Calculated properties

PBEsol gives B migration by the vacancy mechanism in 4H-SiC [P63mc] (path: the lowest for long-range travel within one plane, on C's site, paired with a vacancy of C, charge +1) (remark: a rival form or path lies close; not checked against measurements) a lowest principal value of the saddle's elastic dipole less the ground state's orientation average (positive if it expands the crystal) of -10.9 eV, a middle principal value of the saddle's elastic dipole less the ground state's orientation average (positive if it expands the crystal) of -1.6 eV and a highest principal value of the saddle's elastic dipole less the ground state's orientation average (positive if it expands the crystal) of 21.3 eV.
PBEsol predicts that migration of the beryllium interstitial in o-hafnia [Pca21] (path: the lowest for long-range travel along one line, charge +2) (remark: not checked against measurements) has a lowest principal value of the saddle's elastic dipole less the ground state's orientation average (positive if it expands the crystal) of -6.4 eV, a middle principal value of the saddle's elastic dipole less the ground state's orientation average (positive if it expands the crystal) of -0.9 eV and a highest principal value of the saddle's elastic dipole less the ground state's orientation average (positive if it expands the crystal) of 5.8 eV.
PBEsol gives migration of the molybdenum interstitial in c-silicon (path: the lowest for long-range travel, charge 0) (remark: a change of spin could lower the barrier; the same calculation in r2SCAN missed its lab check) a lowest principal value of the saddle's elastic dipole less the ground state's orientation average (positive if it expands the crystal) of 6.0 eV, a middle principal value of the saddle's elastic dipole less the ground state's orientation average (positive if it expands the crystal) of 9.6 eV and a highest principal value of the saddle's elastic dipole less the ground state's orientation average (positive if it expands the crystal) of 10.5 eV.
r2SCAN gives K migration by the interstitial mechanism in wurtzite AlN [P63mc] (path: the lowest for long-range travel within one plane, charge +1) (remark: depends on the cell's size; a rival form or path lies close; not checked against measurements) a lowest principal value of the saddle's elastic dipole less the ground state's orientation average (positive if it expands the crystal) of -5.3 eV, a middle principal value of the saddle's elastic dipole less the ground state's orientation average (positive if it expands the crystal) of 11.5 eV and a highest principal value of the saddle's elastic dipole less the ground state's orientation average (positive if it expands the crystal) of 13.1 eV.